DFT results

Task: estimate the r2SCAN+U result for BaCr2(SeO3)4 (P-1).
Answer: ΔE to next VB (same spin) 0.01 eV